Simulation summary

Calculations on CrAs2 (P-6m2) with BEEF-vdW (remark: without LO-TO splitting) yield a highest optical phonon frequency at Γ of 325 1/cm.

Calculations on SnGe4SiN8 (R3m, rhombohedral) with PBEsol (remark: without LO-TO splitting) yield a highest optical phonon frequency at Γ of 827 1/cm.

With PBEsol, we obtain for TaSnSe2 (P-6m2, hexagonal) (-0.75% uniaxial strain along [1-100]) (remark: without LO-TO splitting) a highest optical phonon frequency at Γ of 283 1/cm.

Calculations on TaNbNi (Ima2, orthorhombic) with SevenNet-0 (machine-learned potential) (remark: without LO-TO splitting) yield a highest optical phonon frequency at Γ of 294 1/cm.

With PET-OMat-S (machine-learned potential), we obtain for Ba2Eu2InGa3Al4 (I4mm, tetragonal) (remark: without LO-TO splitting) a highest optical phonon frequency at Γ of 253 1/cm.

Calculations on AgTaCu2 (P-6m2, hexagonal) with PET-OMAD-S (machine-learned potential) (remark: without LO-TO splitting) yield a highest optical phonon frequency at Γ of 228 1/cm.

Calculations on Mg3N2 (P6_3/mmc, hexagonal) (-0.75% biaxial strain in the (0001) plane) with HSE06 (remark: without LO-TO splitting) yield a highest optical phonon frequency at Γ of 688 1/cm.

Calculations on Mg3Y3AgSi2 (P-62m, hexagonal) with PET-OMat-S (machine-learned potential) (remark: without LO-TO splitting) yield a highest optical phonon frequency at Γ of 290 1/cm.

Calculations on HgZn4Te5 (I-4m2, tetragonal) (at 2 GPa) with SevenNet-0 (machine-learned potential) (remark: without LO-TO splitting) yield a highest optical phonon frequency at Γ of 179 1/cm.

Calculations on Ca4SeTe3 (Cmmm, orthorhombic) with SevenNet-l3i5 (machine-learned potential) (remark: without LO-TO splitting) yield a highest optical phonon frequency at Γ of 222 1/cm.

With PET-OMAD-S (machine-learned potential), we obtain for SnGe12Si3 (P3m1, trigonal) (remark: without LO-TO splitting) a highest optical phonon frequency at Γ of 383 1/cm.

With PBEsol, we obtain for K4IBrCl2F4 (Amm2) (remark: without LO-TO splitting) a highest optical phonon frequency at Γ of 356 1/cm.